Calculated properties

The Zr self-interstitial in BZO (I4/mcm, #140) was studied in r²SCAN with HSE06 band edges (remark: further charges may be stable), where its luminescence band width at 300 K for capture of a hole by the defect with charge +3 equals 0.72 eV.
The (100) surface of CaNb2O3(PO4)2 (C2/c) (ending in half a plane of CaO over O) was studied in r2SCAN, where its γ_surf equals 0.82 J/m2.
Within r²SCAN+U, a random alloy of CaCr0.5Al1.5O4 (Pnma) is found to have a site-averaged size of the atomic-sphere spin moment on chromium of 2.42 μB.
The (010) surface of Mg3SeS2 (Immm, #71) (Mg3SeS2-terminated, with Mg3SeS2 beneath, from the bulk band edges) was studied in HSE06, where its ionization energy equals 5.60 eV.